formula	symmetry	functional	λ at the reflectance dip [nm]	R_min at the reflectivity dip [%]
Ti2IrIn	P4/mmm, No. 123	r²SCAN	440	49
Ti2CO	I41/amd	r²SCAN	400	20
KTl	P63/mmc, No. 194	r²SCAN	460	41
Au2Zn3Al	Cmcm, No. 63	r²SCAN	600	51
LiNbPt6	P4/mmm	r²SCAN	660	59
AuGaAl	F-43m	r²SCAN	530	32
Y3RhIn3Ge2	P-62m, No. 189	r²SCAN	410	47
Bi2InTe4	R-3m, No. 166	r2SCAN+rVV10	600	51